Computed values

Calculations on the band of the Mo-Cl stretch of Cl bonded to Mo (mixed with the skeletal bend at Mo bonded to Cl and three O; one mode per cell) at the reacting site after the step O-H* + MoO2Cl2 → O-MoO2Cl* + HCl on fully passivated Si(100)-2×1 with one OH on each dimer atom along one side of the row and one H on each along the other (1.2 nm² surface cell) with r2SCAN+rVV10 (remark: not checked against measurements; this method's intensities are noisy on Si and Ge, and weak ones by twofold or more; the product may have lower forms) yield an out-of-plane IR intensity per cell of 28 km/mol.
Calculations on the reaction Si-N + HF → Si-F + H-N of one molecule with one Si-N bond in Si3N4 glass (at one 1.78 Å bond picked for a low transition state, with the attacked Si bonded to 4 N, and the leaving N to 3 Si at angles of 116° and 125° to the bond, before the molecule comes) with r2SCAN+rVV10 (remark: a learned potential made the glass) yield a Bader charge on the attacked Si atom of 3.06 e and a Bader charge q(N) of the leaving atom of -2.30 e.
With rev-vdW-DF2 on r2SCAN+rVV10 geometries, we obtain for a single NH3 molecule on a suspended graphene membrane with one hydrogen-passivated pore (six atoms of one ring removed, 6 edge sites, one H per site) (remark: r2SCAN+rVV10 missed its lab check on the few such cases measured; partly strain, at r2SCAN+rVV10's lattice constant) a permeation TS energy (gas-phase reference) of 1.75 eV and an activation barrier Ea for the physisorbed species to penetrate the sheet of 2.11 eV.
Calculations on the reaction SiH3* → SiH2* + H* on Ni-terminated δ-Ni2Si(100) (axes b < a < c) with optB88-vdW//rev-vdW-DF2 (remark: the same calculation in rev-vdW-DF2 missed its lab check) yield an ETS − EIS, with the adsorbed reactant as initial state of 0.41 eV.
With LAK on r2SCAN geometries, we obtain for the O atom (of those within 4 Å) whose 1s level changes most at an O vacancy holding one H (charge -1; with two electrons trapped on metals) in amorphous multicomponent oxide with In, Ga and Zn cations in a mole ratio of 2:1:1 (remark: such values missed their lab check; a learned potential made the glass; most sites may ionize in a larger cell; some sites aren't minima in HSE06; some sites include a lasting rearrangement of the glass; most sites are probably less stable than at charge +1) an average magnitude of C_Q = e²qQ/h for ¹⁷O across 17 sites of 3.87 MHz, a smallest absolute ¹⁷O NQCC (C_Q) of 17 oxygen sites of 1.56 MHz, an unsigned ¹⁷O QCC (C_Q), max. over 17 sites of 5.73 MHz, a 1σ spread in the magnitude of C_Q(¹⁷O) across 17 sites of 1.26 MHz, a mean magnitude of the ¹⁷O quadrupolar coupling constant C_Q over the 4 sites coordinated by 2 In and 1 Ga of 4.77 MHz and a size of the quadrupole coupling C_Q of ¹⁷O (mean over the 3 sites where it's bonded to 3 In) of 4.82 MHz.
With r²SCAN, we obtain for GaAs (F-43m) with Be on 3.7% of the Ga sites (8.1×10²⁰ cm⁻³) (periodic array of neutral dopants, at the undoped r2SCAN lattice) (remark: not checked against measurements) a computed strain-only band gap change ΔEg on doping of 0.083 eV.
Calculations on an adlayer of acac on Al-terminated θ-CuAl2(001) (1.46 nm² cell, acac: acetylacetonate) with rev-vdW-DF2 (remark: the surface itself rearranges; lies above a mixture of thinner and denser layers in rev-vdW-DF2) yield a work function Φ at 2.1 nm⁻² of 3.48 eV and an average Bader charge per adsorbate at a coverage of 2.1 nm⁻² of -2.55 e.
With LDA, we obtain for B-doped layered hexagonal Ga0.75Sc0.25N (12.5% of cation sites, layers held flat) (zero stress, one Ga30Sc12B6N48 special quasirandom structure (SQS)) (remark: not checked against measurements) a cell length a of 3.257 Å and a lattice constant c of 4.732 Å.
With one-shot HSE06 on r2SCAN+rVV10 orbitals and geometries, we obtain for a freestanding (101)-oriented tetragonal Hf0.5Zr0.5O2 (P42/nmc) thin film with a thickness of 5 cation layers (indexed using lattice parameters 3.6, 3.6 and 5.2 Å, alternating planes of hafnium and zirconium, uptake of 6 H2O per 45 Å² cell on each face) (remark: the same calculation in r2SCAN+rVV10 missed its lab check) a surface energy (mean of both faces, relative to the crystal and free H2O at 0 K) of -0.59 J/m^2 and an E_ads per H2O on the clean slab (negative if exothermic) of -0.831 eV.
With HISS, we obtain for regular homopolar Ge-Ge bond near the GeO2/Ge(001) interface (1.1 Å into the Ge from interface 1, total charge 0, reaction: among the atoms of Ge-Ge + NH3, a step that breaks Ge-Ge, Ge-Ge, Ge-N and N-H and forms Ge-H, Ge-N and Ge-H) (remark: one path at one site in one model; not checked against measurements) an EIS relative to neutral site + NH3(g) of 0.09 eV and a relative energy of the final state (zero: separated neutral site and NH3 gas molecule) of 2.89 eV.
Calculations on decomposition of adsorbed Ir(CO)2 to adsorbed Ir(CO) and adsorbed CO on the Ir(211) surface with harmonic transition-state theory on r2SCAN+rVV10//rev-vdW-DF2 (remark: the same calculation in rev-vdW-DF2 missed its lab check on barriers) yield a decadic logarithm of the forward rate coefficient in s⁻¹ at 200 °C of 12.3, a decadic logarithm of the forward rate coefficient in s⁻¹ at 300 °C of 12.4, a decadic logarithm of the forward rate coefficient in s⁻¹ at 400 °C of 12.5 and a log10(k_rev/s⁻¹) at 300 °C, per site at unit coverages of 8.5.
With HSE06 on r2SCAN+rVV10 geometries, we obtain for a free-standing (100) film of 6 cation layers cut from monoclinic (P21/c) ZrO2 (with 1 H2O taken up on each face per 28 Å² cell) (remark: this method missed its lab check; sensitive to the arrangement of H; the k-mesh can miss a band edge) an ionization energy from the bulk VBM averaged over both surfaces of 7.69 eV.